Calculated properties

W4Si3C [Fmm2] was studied in r2SCAN meta-GGA, where its mean bond length at the Si site for 6-fold coordination equals 2.479 Å.